crystal; system; functional; remark; result
In-Ga-Zn oxide (amorphous, 2:3:1 metal atomic ratio); "O atom (bonded to 2 In and 1 Ga; 2.78 Å from the defect) at an O vacancy holding two H (charge +2; as one H on metal and a hydroxyl; the missing O was bonded to 1 In, 2 Ga and 1 Zn; nearest metals Ga at 1.8 Å, Ga at 2.3 Å, In at 2.4 Å, Zn at 2.8 Å and Ga at 3.4 Å)"; r²SCAN; "such values missed their lab check; a learned potential made the glass"; "¹⁷O quadrupole coupling constant (C_Q) 4.80 MHz; quadrupolar asymmetry parameter ηQ 0.30"
In-Ga-Zn oxide (amorphous, 4:1:1 metal atomic ratio); O atom (bonded to 1 In and 2 Ga at 1.84 to 2.08 Å), defect-free, quenched sample 5; LAK on r2SCAN geometries; "such values missed their lab check; a learned potential made the glass"; ¹⁷O quadrupole coupling constant (C_Q) 4.08 MHz
amorphous In-Ga-O with In:Ga = 2:1; "O atom (bonded to 3 In and 1 Ga; 2.94 Å from the defect) at interstitial H (charge +1; as a hydroxyl; nearest metals In at 2.6 Å, In at 2.6 Å, In at 2.8 Å, Ga at 2.8 Å and Ga at 3.0 Å)"; HSE06 on r2SCAN geometries; "such values missed their lab check; a learned potential made the glass"; ¹⁷O quadrupole coupling constant (C_Q) -2.71 MHz
am-InGaZnO4; "O atom (bonded to 2 In and 1 Zn; 3.84 Å from the defect) at an O vacancy holding one H (charge -1; as H on metal; the missing O was bonded to 2 In and 1 Zn; nearest metals In at 1.8 Å, In at 1.9 Å, Zn at 2.2 Å, Ga at 2.8 Å and Ga at 3.0 Å)"; HSE06 on r2SCAN geometries; "such values missed their lab check; a learned potential made the glass; the structure isn't a minimum in HSE06; it may ionize in a larger cell; metals trap two of the electrons, and in HSE06 such forms are almost never as stable as charge +1"; ¹⁷O quadrupole coupling constant (C_Q) 5.06 MHz
amorphous Ga-Zn-O with Ga:Zn = 5:1; "O atom (bonded to 3 Ga; 3.36 Å from the defect) at an O vacancy holding two H (charge 0; as two H on metals; the missing O was bonded to 3 Ga; nearest metals Ga at 1.7 Å, Ga at 1.9 Å, Ga at 2.3 Å, Ga at 3.3 Å and Ga at 3.4 Å)"; LAK on r2SCAN geometries; "such values missed their lab check; a learned potential made the glass"; ¹⁷O quadrupole coupling constant (C_Q) 5.37 MHz
amorphous In-Ga-O with In:Ga = 1:2; "O atom (bonded to 1 In and 2 Ga; 2.92 Å from the defect) at an O vacancy holding one H (charge +1; as H on metal; the missing O was bonded to 2 Ga; nearest metals Ga at 1.8 Å, Ga at 2.0 Å, Ga at 2.7 Å, In at 3.3 Å and In at 3.6 Å)"; LAK on r2SCAN geometries; "such values missed their lab check; a learned potential made the glass"; ¹⁷O quadrupole coupling constant (C_Q) 4.47 MHz
amorphous In-Ga-Zn oxide (In:Ga:Zn = 1:3:6); O atom (bonded to 2 Ga and 2 Zn at 1.87 to 2.13 Å), defect-free, quenched sample 6; r2SCAN with semicore states; "such values missed their lab check; a learned potential made the glass"; ¹⁷O quadrupole coupling constant (C_Q) 4.51 MHz
amorphous In-Zn-O with In:Zn = 2:1; "O atom (bonded to 4 In; 2.66 Å from the defect) at an O vacancy holding one H (charge +1; as H on metal; the missing O was bonded to 3 In; nearest metals In at 2.1 Å, In at 2.2 Å, In at 2.5 Å, Zn at 3.1 Å and Zn at 3.1 Å)"; r²SCAN; "such values missed their lab check; a learned potential made the glass"; "¹⁷O quadrupole coupling constant (C_Q) 1.27 MHz; quadrupolar asymmetry parameter ηQ 0.63"
amorphous In-Zn oxide (In:Zn = 5:1); "O atom (bonded to 3 In; 3.85 Å from the defect) at interstitial H (charge +1; as a hydroxyl; nearest metals Zn at 2.5 Å, In at 2.6 Å, In at 2.7 Å, In at 2.9 Å and In at 3.1 Å)"; LAK on r2SCAN geometries; "such values missed their lab check; a learned potential made the glass"; ¹⁷O quadrupole coupling constant (C_Q) 2.00 MHz
amorphous In-Ga-Zn oxide (In:Ga:Zn = 3:2:1); "O atom (bonded to 3 In and 1 Ga; 2.96 Å from the defect) at an O vacancy holding two H (charge +2; as one H on metal and a hydroxyl; the missing O was bonded to 3 In and 1 Ga; nearest metals In at 2.1 Å, In at 2.2 Å, Ga at 2.4 Å, In at 2.4 Å and Ga at 3.7 Å)"; r²SCAN; "such values missed their lab check; a learned potential made the glass"; "¹⁷O quadrupole coupling constant (C_Q) -1.25 MHz; quadrupolar asymmetry parameter ηQ 0.39"
amorphous Ga-Zn oxide (Ga:Zn = 1:1); O atom (bonded to 2 Ga and 1 Zn at 1.84 to 2.01 Å), defect-free, quenched sample 6; r2SCAN with semicore states; "such values missed their lab check; a learned potential made the glass"; ¹⁷O quadrupole coupling constant (C_Q) 5.69 MHz
In-Ga-Zn oxide (amorphous, 1:4:1 metal atomic ratio); "O atom (bonded to 2 Ga and 1 Zn; 3.54 Å from the defect) at interstitial H (charge -1; as H on metal; nearest metals Ga at 1.7 Å, Zn at 1.9 Å, Ga at 2.5 Å, Ga at 2.6 Å and Ga at 3.2 Å)"; HSE06 on r2SCAN geometries; "such values missed their lab check; a learned potential made the glass; usually not the lowest form at this charge"; ¹⁷O quadrupole coupling constant (C_Q) 5.09 MHz
amorphous Ga-Zn oxide (Ga:Zn = 1:2); "O atom (bonded to 1 Ga and 2 Zn; to 1 Ga and 3 Zn without the defect; 2.60 Å from the defect) at an O vacancy holding one H (charge -1; as H on metal; the missing O was bonded to 4 Zn; nearest metals Zn at 1.7 Å, Zn at 2.0 Å, Zn at 2.3 Å, Zn at 2.7 Å and Zn at 3.3 Å)"; LAK on r2SCAN geometries; "such values missed their lab check; a learned potential made the glass; it may ionize in a larger cell; metals trap two of the electrons, and in HSE06 such forms are almost never as stable as charge +1; includes a lasting rearrangement of the glass"; ¹⁷O quadrupole coupling constant (C_Q) 4.44 MHz
amorphous In-Ga oxide (In:Ga = 1:1); "O atom (bonded to 1 In and 2 Ga; to 2 In and 2 Ga without the defect; 2.48 Å from the defect) at interstitial H (charge -1; as a hydroxyl; nearest metals In at 2.5 Å, In at 2.5 Å, In at 2.6 Å, In at 2.8 Å and Ga at 3.0 Å)"; r²SCAN; "such values missed their lab check; a learned potential made the glass; metals trap two of the electrons, and in HSE06 such forms are almost never as stable as charge +1; includes a lasting rearrangement of the glass"; "¹⁷O quadrupole coupling constant (C_Q) 4.27 MHz; quadrupolar asymmetry parameter ηQ 0.55"
amorphous Ga-Zn-O with Ga:Zn = 1:5; "O atom (bonded to 2 Ga and 1 Zn; 2.70 Å from the defect) at an O vacancy holding one H (charge +1; as H on metal; the missing O was bonded to 2 Ga and 1 Zn; nearest metals Ga at 1.9 Å, Ga at 2.0 Å, Zn at 2.6 Å, Zn at 3.0 Å and Zn at 3.4 Å)"; LAK on r2SCAN geometries; "such values missed their lab check; a learned potential made the glass"; ¹⁷O quadrupole coupling constant (C_Q) 4.56 MHz
amorphous In-Ga-O with In:Ga = 1:5; "O atom (of a hydroxyl; neighbours Ga at 1.87 Å (which has 4 O), In at 2.19 Å (5 O); H at 0.999 Å; 1.0 Å from the defect) at interstitial H (charge +1; as a hydroxyl; nearest metals Ga at 2.4 Å, In at 2.6 Å, Ga at 2.7 Å, Ga at 2.9 Å and Ga at 3.0 Å)"; HSE06 on r2SCAN geometries; "such values missed their lab check; a learned potential made the glass"; "¹⁷O quadrupole coupling constant (C_Q) 6.50 MHz; quadrupolar asymmetry parameter ηQ 0.47"
amorphous In-Zn oxide (In:Zn = 1:2); "O atom (bonded to 1 In and 3 Zn; 3.07 Å from the defect) at an O vacancy (charge +2; the missing O was bonded to 2 In and 2 Zn; nearest metals In at 2.4 Å, Zn at 2.5 Å, Zn at 2.7 Å, In at 2.8 Å and Zn at 2.9 Å)"; r²SCAN; "such values missed their lab check; a learned potential made the glass; includes a lasting rearrangement of the glass"; "¹⁷O quadrupole coupling constant (C_Q) -1.48 MHz; quadrupolar asymmetry parameter ηQ 0.55"
In-Ga-Zn oxide (amorphous, 2:1:2 metal atomic ratio); O atom (bonded to 2 Ga and 1 Zn at 1.82 to 2.01 Å), defect-free, quenched sample 5; r2SCAN with semicore states; "such values missed their lab check; a learned potential made the glass"; ¹⁷O quadrupole coupling constant (C_Q) 5.57 MHz
amorphous In-Ga-Zn oxide (In:Ga:Zn = 1:2:1); "O atom (bonded to 1 In, 1 Ga and 2 Zn; 2.77 Å from the defect) at an O vacancy (charge +2; the missing O was bonded to 2 In and 1 Ga; nearest metals Ga at 2.4 Å, In at 2.4 Å, In at 2.4 Å, Zn at 3.0 Å and In at 3.6 Å)"; r²SCAN; "such values missed their lab check; a learned potential made the glass"; "¹⁷O quadrupole coupling constant (C_Q) 4.14 MHz; quadrupolar asymmetry parameter ηQ 0.89"
amorphous In-Ga-Zn oxide (In:Ga:Zn = 2:1:3); "O atom (bonded to 1 In, 1 Ga and 2 Zn; 3.71 Å from the defect) at interstitial H (charge -1; as H on metal; nearest metals In at 1.9 Å, In at 2.5 Å, In at 2.5 Å, Zn at 2.5 Å and Ga at 2.7 Å)"; LAK on r2SCAN geometries; "such values missed their lab check; a learned potential made the glass; usually not the lowest form at this charge"; ¹⁷O quadrupole coupling constant (C_Q) 1.63 MHz
In-Ga-Zn oxide (amorphous, 3:1:1 metal atomic ratio); "O atom (bonded to 1 In and 2 Ga; to 2 In and 2 Ga without the defect; 3.61 Å from the defect) at an O vacancy (charge +2; the missing O was bonded to 2 In and 2 Zn; nearest metals Zn at 2.2 Å, In at 2.5 Å, Zn at 2.6 Å, In at 2.7 Å and Zn at 3.6 Å)"; HSE06 on r2SCAN geometries; "such values missed their lab check; a learned potential made the glass"; ¹⁷O quadrupole coupling constant (C_Q) 5.06 MHz
am-Ga2O3; O atom (bonded to 3 Ga at 1.82 to 1.98 Å) (the higher in coupling of 2 such), defect-free, quenched sample 5; LAK on r2SCAN geometries; "such values missed their lab check; a learned potential made the glass; the sign means little, as η is near 1"; ¹⁷O quadrupole coupling constant (C_Q) 4.91 MHz
amorphous In-Ga-Zn oxide (In:Ga:Zn = 10:1:1); "O atom (bonded to 2 In and 1 Ga; 3.22 Å from the defect) at an O vacancy with one H 2.5 Å away (charge -1; as H on metal; the missing O was bonded to 3 In and 1 Ga; the metals nearest to the vacant site are Ga at 1.6 Å, In at 2.1 Å, In at 2.2 Å, In at 2.4 Å and In at 3.6 Å)"; HSE06 on r2SCAN geometries; "such values missed their lab check; a learned potential made the glass; the structure isn't a minimum in HSE06; metals trap two of the electrons, and in HSE06 such forms are almost never as stable as charge +1"; ¹⁷O quadrupole coupling constant (C_Q) 5.21 MHz
In-Ga-Zn oxide (amorphous, 1:1:2 metal atomic ratio); "O atom (bonded to 1 In, 1 Ga and 1 Zn; 3.67 Å from the defect) at interstitial H (charge -1; as a hydroxyl; nearest metals Zn at 2.5 Å, Zn at 2.6 Å, Ga at 2.7 Å, In at 2.9 Å and Zn at 3.0 Å)"; LAK on r2SCAN geometries; "such values missed their lab check; a learned potential made the glass; metals trap two of the electrons, and in HSE06 such forms are almost never as stable as charge +1; includes a lasting rearrangement of the glass"; ¹⁷O quadrupole coupling constant (C_Q) 2.80 MHz